Within a mean-field microkinetic model on optB88-vdW//rev-vdW-DF2 (worse than guessing on published processes), thermal ALD of Ru on Ru(10-15) using Ru(acac)2(CO)2 and H2 (doses: 10 Pa for 2 s then 100 Pa for 10 s, with 5 s purges, acac: acetylacetonate) (remark: this model missed its lab check; every site acts as a step edge in the model; the model has no sink for the precursor's carbon, so any that stays limits growth; self-limited growth, with solid C favoured) is found to have a net growth per cycle (GPC) of Ru at 300 °C of 0.38 atoms/nm² and a net growth per cycle (GPC) of Ru at 400 °C of 0.31 atoms/nm².